First-principles data

alpha-aluminum trifluoride (space group R-3c, #167), Zr dopant on an Al site; DFT (r2SCAN); distance from the Zr atom to its nearest neighbour, F (charge +1): 1.99 Å; displacement of the Zr atom from the lattice site (charge +1): 0.01 Å; distance from the Zr atom to its nearest neighbour, F (charge 0): 2.05 Å; displacement of the Zr atom from the lattice site (charge 0): 0.00 Å; distance from the Zr atom to its nearest neighbour, F (charge -1): 1.96 Å; displacement of the Zr atom from the lattice site (charge -1): 0.56 Å